Computed values

With DFT-r2SCAN, we obtain for ZrO2 (#62) a mass per unit volume of 4.74 g/cm^3, an energy above the convex hull of competing phases of 144 meV/atom and a cohesive energy of the solid of 7.39 eV per atom. When ZrO2 (monoclinic, P21/c) is measured, the density is 5.89 g/cm³ (298 K). When ZrO2 (phase not stated) is measured, the cohesive energy is 7.573 eV per atom (heats of formation). Calculations on double perovskite TaAlCa2O6 with DFT-r2SCAN yield a high-frequency dielectric constant ε_∞ of 4.00, a lowest zone-centre optical mode frequency of 107 cm⁻¹ and a maximum phonon frequency ω_max at Γ (with NAC) of 851 cm⁻¹. With r2SCAN+rVV10, we obtain for Sr3SnTe4 (R3m) a ΔE_f of -1.59 eV per atom. Calculations on the (310) surface of Al12Si (Im-3) with RPBE yield a N adsorption energy (RPBE) of -1.18 eV.